Computed values

tetragonal bismuth oxytelluride (space group I4/mmm, #139), Sb substituting for Bi (Sb<sub>Bi</sub>), 5.56% Sb | HISS+SOC (remark: doubtful: this method may have relaxed the cell to another structure than the given one) | calculated widest gap near the Fermi level 0.869 eV | calculated gap between filled and empty levels 0.869 eV
tetragonal Zn<sub>3</sub>MgSe<sub>4</sub> (space group I-42m, #121), Cd substituting for Zn (Cd<sub>Zn</sub>) (site 1 of 2), 1 in 12 | DFT-HSE06 | calculated widest gap near the Fermi level 2.546 eV | calculated gap between filled and empty levels 2.546 eV